First-principles data

[GGA-PBEsol] CaPd2InGa, thin (100)-oriented layer, approximately 9 Å thick, indexed in the ordered unit cell, with Si on the outermost Ga sites: work function Φ = 3.90 eV
[GGA-PBEsol] Ga2Al5As2Sb5 (R3m, no. 160), neutral Al_Sb defect (site 2 of 5), 42-atom supercell, referenced to the pure elements (remark: doubtful: it relaxed to a cell whose proportions differ from the given one's by over 8%): defect formation energy = 2.38 eV